Calculations on Li3Ge in Fm-3m (fixed Li3Pb cell) with r2SCAN+D3(BJ) yield a density of electronic states g(E) within roughly 0.2 eV on either side of the Fermi level of 0.381 states/eV per atom, a mean Fermi speed of 6.904 10⁵ m/s, a G_VRH of 15.91 GPa, a Hill-averaged Young's modulus of 35.37 GPa, a C11 of 23.21 GPa and a C12 of 11.16 GPa.